Computed values

According to r2SCAN meta-GGA, an O atom (bonded to 1 In, 1 Ga and 2 Zn; 3.08 Å from the defect) at an O vacancy (charge +2; the missing O was bonded to 2 In and 1 Zn; nearest metals Zn at 2.3 Å, In at 2.3 Å, In at 2.8 Å, In at 3.1 Å and In at 3.2 Å) in amorphous In-Ga-Zn oxide (In:Ga:Zn = 2:1:3) (remark: not checked against measurements; a learned potential made the glass; without the cell's charged background, about 0.2 eV higher per unit of positive charge; with the core hole its sign may differ) has an initial-state O 1s core-level binding energy shift relative to the O average in the defect-free film of 0.45 eV and an initial-state O 1s core-level binding energy shift relative to the same atom in the defect-free structure of 0.03 eV. According to rev-vdW-DF2, *SiClCH3 → *SiCH3 + *Cl on Mo5Si3(110) (Si-terminated) (remark: not checked against measurements) has a reaction energy E_rxn, non-interacting separate adsorbates of -0.38 eV. According to transition-state theory on rev-vdW-DF2//r2SCAN+rVV10, the ligand transfer F* + SiHCl(CH3)2 → H* + SiFCl(CH3)2, which hands H to a top In atom (originally bonded to 3 O and 3 F) on In2O3(111) (bixbyite, Ia-3, fluorinated surface, 3.4 F/nm²) (surface area of 1.78 nm² per cell) (remark: r2SCAN+rVV10 missed its lab check on barriers; the reagent may bind far more strongly at the surface's O) has a log10 of the kinetic constant in s⁻¹ for the adsorbed molecule passing over the barrier at 150 °C of 2.2, a log10 of the kinetic constant in s⁻¹ for the adsorbed molecule passing over the barrier at 250 °C of 4.1 and a log10 of the kinetic constant in s⁻¹ for the adsorbed molecule passing over the barrier at 350 °C of 5.5. At the LAK on r2SCAN geometries level, a Zn atom (bonded to 5 O; 2.56 Å from the defect) at an O vacancy holding two H (charge +2; as one H on metal and a hydroxyl; the missing O was bonded to 3 Ga and 1 Zn; nearest metals Ga at 1.8 Å, Ga at 2.0 Å, Ga at 2.4 Å, Zn at 2.7 Å and Ga at 3.5 Å) in a-In–Ga–Zn–O with cation ratio In:Ga:Zn = 1:4:1 (remark: such values missed their lab check; a learned potential made the glass; the sign means little, as η is near 1) shows an electric quadrupole interaction constant C_Q(⁶⁷Zn) of 20.2 MHz. At the LAK with a full core hole on r2SCAN geometries level, an O atom (neighbours Zn at 2.04 Å (which has 4 O), In at 2.06 Å (4 O), In at 2.13 Å (4 O); 1.87 Å from the defect) at an O vacancy (charge +2; the missing O was bonded to 4 In; nearest metals In at 2.1 Å, In at 2.2 Å, In at 2.4 Å, In at 2.8 Å and Zn at 3.0 Å) in amorphous In-Zn oxide (In:Zn = 1:2) (1 eV broadening, energy scale calibrated to ZnO's measured peak) (remark: not checked against measurements; a learned potential made the glass; includes a lasting rearrangement of the glass) shows a X-ray absorption cross-section σ at O K-edge peak 1 of 3 of 1.04 Mb, an absolute height of the 2nd of 3 peaks in the oxygen K-edge absorption spectrum of 0.79 Mb and an absolute height of the 3rd of 3 oxygen K-edge absorption peaks of 0.48 Mb. At the harmonic transition-state theory on r2SCAN+rVV10//rev-vdW-DF2 level, the reaction MoH2(EtCp)2* → MoH(EtCp)2* + H* on Mo(110) precovered with 9.1 O per nm² (in-plane cell area 1.75 nm²) (remark: the same calculation in rev-vdW-DF2 missed its lab check on clean surfaces' barriers; an adsorbate's ring lies on the surface, and has nearly left its metal; may be too fast, as any rise to the separated fragments isn't counted) shows a log10 kf(200 °C) in s⁻¹ of 10.3, a log10 kf(300 °C) in s⁻¹ of 10.8 and a log10 kf(400 °C) in s⁻¹ of 11.1. At the r2SCAN on r2SCAN+rVV10 geometries level, an O atom (bonded to 2 O) of intact adsorbed O3 on bare Ge(100), with buckled dimers (p(2×2)) (coverage 0.78 per nm²) (remark: at best metastable, as a reacted form is lower) shows a net Bader charge of the oxygen atom in the ground state of -0.08 e. According to r2SCAN meta-GGA, a Ga atom (bonded to 4 O at 1.85 to 1.86 Å) in a-InGaO (In:Ga = 1:2) (pristine, quenched model 6) (remark: such values missed their lab check; a learned potential made the glass; the sign means little, as η is near 1) has a gallium-71 quadrupolar coupling C_Q of -12.2 MHz and a ηQ of 0.94. At the HSE06 hybrid DFT level, a C(Se) center in ordered Mg0.125Zn0.875Se in F-43m (ordered alloy, 16e Wyckoff site, Zn3Mg1 coordination, average bond length 2.47 Å, chemical potentials of the pure elements) (remark: not checked against measurements) shows an energy of formation for net charge -2 with the electron chemical potential at the VBM of 8.84 eV. According to DFT-LDA, a single CuInP2S6-type layer of CuInP2Se6 (biaxially strained by -2%, polar distortion removed, polar-phase cell retained) (remark: not checked against measurements) has a total-energy difference E_tot − E_tot(polar) of -7.93 meV per 10-atom cell. According to r2SCAN+rVV10, polar orthorhombic (Pca21) Hf0.5Zr0.5O2 with Y on 12.5% of the cation sites and compensating vacancies on 3.12% of the O sites ((111) film, in-plane biaxial strain +2%, a single quasi-random Hf14Zr14Y4O62 configuration, best (lowest) unconstrained path found for reversing P in 32 f.u.) (remark: the polar phase is strongly distorted) has a volume per cation at the transition state of 34.82 Å3 and a calculated VBM–CBM gap (at the transition state) of 3.87 eV. At the r2SCAN on HSE06 geometries level, Ti(Hf)–H(i) in ordered Hf0.5Zr0.5O2 in Pc (polar orthorhombic phase, Hf and Zr in alternate (001) planes, charge 0, spin 1/2, about C1 symmetry, nucleus: O with 1 Ti at 2.08 Å, 2 Zr at 2.13 to 2.24 Å and 1 Hf at 2.21 Å, 2.08 Å from the atom with the most spin) shows a nuclear quadrupole coupling constant of ¹⁷O of -0.83 MHz and a Voronoi atomic spin population ρ of 0.017 electrons. At the rev-vdW-DF2//r2SCAN+rVV10 level, the reaction H2O(g) → OH* + H* (dissociative adsorption; OH goes to the In atom and H to the P atom) at two bonded surface atoms (bare In and bare P) on bare A face of InP(111) reconstructed with 2×2 periodicity (A = 1.80 nm² per surface cell) (remark: not checked against measurements) shows an E_ads before reaction (negative = bound) of -0.42 eV and a reaction energy relative to the separated reactants of -0.16 eV. At the r2SCAN meta-GGA level, an O atom (bonded to 1 In and 2 Ga; 3.31 Å from the defect) at an O vacancy with one H 2.7 Å away (charge -1; as H on metal; the missing O was bonded to 1 In, 1 Ga and 1 Zn; the metals nearest to the vacant site are In at 1.3 Å, Ga at 1.6 Å, Zn at 2.7 Å, In at 3.1 Å and Ga at 3.4 Å) in a-InGaZnO4 (cooling rate 270 K/ps) (remark: such values missed their lab check; a learned potential made the glass; metals trap two of the electrons, and in HSE06 such forms are almost never as stable as charge +1) shows a ¹⁷O C_Q of 4.55 MHz and a ηQ of 0.43. At the r2SCAN+rVV10 level, a single Sn_ad on bare, dimerized Si(100) (buckled, p(2×2)) shows a minimum adatom–Si distance in the ground-state adsorption geometry of 2.67 Å, an adsorption height at the most stable site, measured from the clean surface's topmost atom of 0.98 Å, a Bader charge in the most favourable adsorption site of 0.41 e and an abs(μ_spin) on the adatom (Hirshfeld, lowest site) of 0.01 μB. According to HSE06 hybrid DFT, a Fe(Ga) center in ordered Ga0.875Al0.125As in F-43m (ordered alloy, 24g Wyckoff site, 4-fold As coordination, average bond length 2.46 Å) (remark: this method missed its lab check) has a highest stable charge state of 0.00 e and a lowest stable charge state of -1 e. At the r2SCAN meta-GGA level, an O atom (bonded to 2 In and 2 Zn; 2.88 Å from the defect) at an O vacancy holding one H (charge +1; as H on metal; the missing O was bonded to 1 Ga and 3 Zn; nearest metals Zn at 1.8 Å, Zn at 1.8 Å, Zn at 2.2 Å, Ga at 2.7 Å and Zn at 3.3 Å) in a-In–Ga–Zn–O with cation ratio In:Ga:Zn = 1:1:2 (remark: not checked against measurements; a learned potential made the glass; without the cell's charged background, about 0.2 eV higher per unit of positive charge; with the core hole its sign may differ) shows an initial-state O 1s core-level binding energy shift relative to the O average in the defect-free film of 0.09 eV and an initial-state O 1s core-level binding energy shift relative to the same atom in the defect-free structure of 0.01 eV. According to r2SCAN on r2SCAN+rVV10 geometries, the adsorbed product of the step O-H* + MgCp2 → O-Mg(C5H5)* + CpH on hydroxylated wurtzite ZnO(10-10) (OH_t 3.0 nm⁻², OH_br 3.0 nm⁻², H2O 3.0 nm⁻²) (θ = 0.75 nm⁻²) (remark: the product may have lower forms) has an adsorbate-induced vacuum level shift relative to the adsorbate-free surface of 0.50 eV. According to harmonic transition-state theory on rev-vdW-DF2, the fragmentation of surface-bound Zr(CH3O)(CH3) into Zr(CH3) and CH3O adsorbates on ZrSi2(021) (Si as the terminating layer, unit cell edges c < a < b) (remark: this method missed its lab check on barriers; the barrier may be too low, as DFT didn't follow the whole path) has a log10 kf(200 °C) in s⁻¹ of 2.7, a log10 kf(300 °C) in s⁻¹ of 4.5, a log10 kf(400 °C) in s⁻¹ of 5.8 and a base-10 logarithm of the per-site reverse rate constant in s⁻¹ at 300 °C and unit coverages of 5.2. According to rev-vdW-DF2, the band of the umbrella of CH3 bonded to Ga (2 modes per cell) at the reacting site after the step O-SiMe3* + GaMe3 → O-GaMe2* + SiMe4 (earlier: SiMe3(NMe2) binds at O-H and loses NMe2 as HNMe2) on Q³ α-cristobalite SiO2(101) surface (4.9 SiOH nm⁻²) (in-plane cell area of 1.6 nm²) (remark: not checked against measurements; the product may have lower forms) has an IR intensity per cell with the field normal to the surface of 3.5 km/mol. At the DFT (PBEsol) level, polar orthorhombic (Pca21) Hf0.5Zr0.5O2 with Sr on 3.12% of the cation sites and compensating vacancies on 1.56% of the O sites ((111) film, in-plane biaxial strain -3%, a single quasi-random Zr16Hf15SrO63 configuration, best (lowest) unconstrained path found for reversing P in 32 f.u.) (remark: not checked against measurements) shows an energy barrier to polarisation reversal, ΔEb of 21.7 meV per formula unit. At the r2SCAN+rVV10//rev-vdW-DF2 level, the reaction CH3CH2CH* → CH3CH2C* + H* on Si-terminated HfSi(210) (axes b < c < a) (remark: the same calculation in rev-vdW-DF2 missed its lab check) shows a reaction barrier measured from the adsorbed reactant of 1.17 eV. At the TASK level, V_O near the HfSiO4/Si(001) interface (in HfSiO4 (amorphous), 0.8 Å away from its boundary with the upper (001) side of the Si slab, interface no. 1, site with 2-fold silicon coordination) (remark: one site in one model; one charge is only metastable; a nearby site is lower; a lower state of another sort isn't counted; a lower structure may be missing; the same calculation in HSE06 missed its lab check) shows an Et − Ev (+2/+1), Si of -0.32 eV and an Et − Ev (+2/0), Si of -0.71 eV. At the HSE06 on r2SCAN+rVV10 geometries level, polar orthorhombic (Pca21) ZrO2 with N on 1.56% of the anion sites and F on 1.56% of the anion sites (stress-free, Zr32O62NF cell) (remark: not checked against measurements) shows a calculated VBM–CBM gap (counting any defect levels) of 5.17 eV. At the optB88-vdW//rev-vdW-DF2 level, the elementary step SiH2I2* → SiH2I* + I* on CoSi(100) (Co/Si termination, Cl precoverage 8.5 nm⁻²) (in-plane cell area 1.17 nm²) (remark: the same calculation in rev-vdW-DF2 missed its lab check on clean surfaces' barriers; the saddle has no imaginary mode on a rigid slab; the surface itself rearranges; the layer rearranges into a higher form than its reference, and a lower one may exist; the barrier may be too low, as DFT didn't follow the whole path; it binds differently on the clean surface) shows a TS energy shift, covered minus clean surface, gas-referenced of 4.38 eV. At the r2SCAN meta-GGA level, orthorhombic MgZnO2 (Pmc2₁) doped with Ce at 3.12% of the Mg sites, i.e. 6.6×10²⁰ Ce per cm³ (non-SOC calculation, ordered alloy host at its undoped r2SCAN lattice constants, periodic neutral impurity array) (remark: not checked against measurements) shows a rigid-band Fermi level above the CBM of the pristine host at the same electron density of 0.752 eV and an electronic density of states at EF from the undoped band structure, rigidly filled with the same number of conduction electrons of 1.6e+21 per eV per cm³. According to harmonic transition-state theory on optB88-vdW//rev-vdW-DF2, the reaction Rh(EtCp)(chd)* → Rh(chd)* + (EtCp)* on Rh(111) precovered with 7.6 CO per nm² (1.57 nm² cell, chd: 1,3-cyclohexadiene) (remark: the same calculation in rev-vdW-DF2 missed its lab check on clean surfaces' barriers; a lower path may have been missed; DFT didn't follow the whole path; may be too fast, as any rise to the separated fragments isn't counted) has a log10 kf(200 °C) in s⁻¹ of 8.1, a log10 kf(300 °C) in s⁻¹ of 8.8 and a log10 kf(400 °C) in s⁻¹ of 9.2. At the HSE06 hybrid DFT level, O-site N near the a-HfO2/a-InGa3Zn2O8 interface (0.6 Å into the amorphous InGa3Zn2O8 from interface 1, at a site bonded to 1 Ga + 1 Hf + 1 Zn, Fermi level at the VBM of amorphous InGa3Zn2O8, against N2 molecules and O2 molecules) (remark: one site in one model; not checked against measurements) shows a ΔHf (q = 0) of 4.67 eV and a ΔHf (q = -1) of 7.08 eV. At the RPBE//rev-vdW-DF2 level, atomic H adsorbed on Si-terminated tetragonal MoSi2(112) precovered with 7.3 H per nm² (1.65 nm² cell) (remark: the same calculation in rev-vdW-DF2 missed its lab check on clean surfaces) shows an energy of formation from H2(g) of -0.16 eV. According to r2SCAN on HSE06 geometries, P on Si's site next to interstitial H in ZrSiO4 in I41/amd (charge -1, spin 1/2, about C1 symmetry, nucleus: O with 1 P at 1.58 Å and 2 Zr at 2.25 to 2.36 Å, 2.36 Å from the atom with the most spin) (remark: this charge is never the stable one) has a nuclear quadrupole coupling constant of ¹⁷O of -5.87 MHz and a Voronoi atomic spin population ρ of 0.031 electrons. At the HSE06-D3(BJ)//r2SCAN+rVV10 level, the ligand transfer F* + SiF2Cl2 → Cl* + SiF3Cl, which hands Cl to a top La atom (originally bonded to 9 F) on (0001) facet of LaF3 (surface area of 1.33 nm² per cell) (remark: r2SCAN+rVV10 missed its lab check on barriers; a higher saddle may lie on the way; other bonds change too; the saddle covers only part of the step) shows a reverse barrier from the adsorbed products of 0.75 eV. According to LAK on r2SCAN geometries, an O atom (bonded to 1 Ga and 2 Zn; 3.20 Å from the defect) at an O vacancy with one H 4.0 Å away (charge -1; as H on metal; the missing O was bonded to 1 Ga and 2 Zn; the metals nearest to the vacant site are Zn at 1.4 Å, Zn at 1.7 Å, Ga at 2.1 Å, Ga at 3.1 Å and Zn at 3.2 Å) in a-GaZnO (Ga:Zn = 1:2) (remark: such values missed their lab check; a learned potential made the glass; metals trap two of the electrons, and in HSE06 such forms are almost never as stable as charge +1) has a ¹⁷O C_Q of 5.99 MHz.